First-principles data

When rhombohedral BeMg3Se4 in R3m, #160 is calculated with CAM-B3LYP+SOC, the calculated min. direct gap is 6.242 eV.
We ran SOGGA on orthorhombic FeAs2O in Pmc2_1, #26 (-1.2% uniaxial strain along [100]) and found that its net magnetic moment μ is 0.0 Bohr magnetons per atom.
When WCrN in P4/nmm is calculated with PBEsol, the K_0 is 347 GPa.
We ran r²SCAN+D3(BJ) on monoclinic Fr2Ga2Bi2O in C2/m, #12 and found that its calculated bandgap energy is 0.3 eV.
When cubic RuNi3Si8 in Pm-3m, #221 (+2.4% biaxial strain in the (001) plane, other dimensions held) is calculated with r2SCAN, the electrical resistivity at 300 K is 14 μΩ·cm.
We ran r²SCAN+rVV10 on trigonal CdTiSeO6 in P312, #149 and found that its V/N is 11 A^3/atom.
We ran r2SCAN on trigonal Pb2GeSn in P3m1, #156 (-2.4% biaxial strain in the (0001) plane, other dimensions held) (remark: without LO-TO splitting) and found that its top zone-centre optical mode is 190 1/cm.
When monoclinic BaSrCdTeO6 in Cm, #8 is calculated with PBEsol, the V/N is 14 A^3/atom.
When 2H-WS2 in P63/mmc (+2.25% shear strain between [11-20] and [0001]) is calculated with BEEF-vdW, the total energy per atom referenced to zero strain is 0.177 meV per atom and the shear stress is 0.118 GPa.
We ran HISS on WRh in Pmma and found that its electronic DOS in a window of about ±0.2 eV centered on the Fermi energy is 0.582 states/eV per atom and its average electron speed at the Fermi level is 6.031 10⁵ m/s.
When orthorhombic Ca4Bi6O13 in Amm2, #38 (at 15 GPa) is calculated with HSE06, the lowest optical phonon frequency at Γ (imaginary shown as negative) is 60.18 1/cm.
When monoclinic BaGeS2 in Pm, #6 is calculated with PBEsol, the V/N is 25 A^3/atom.
When tetragonal BaCuAlSi2 in I-4m2, #119 (+0.8% uniaxial strain along [001]) is calculated with HSE06, the V/N is 20 A^3/atom.
When cubic LaAuCu4 in F-43m, #216 is calculated with PET-OMat-S (machine-learned potential), the lowest optical phonon frequency at Γ (imaginary shown as negative) is 74.66 1/cm.
We ran WC on tetragonal Sc3Ni2Ga in P4/mmm, #123 (remark: doubtful: it includes the strain energy of another functional's geometry) and found that its formation energy is -0.6 eV per atom.
When CsLiO2Cl in Cm is calculated with SOGGA, the V/N is 23 A^3/atom.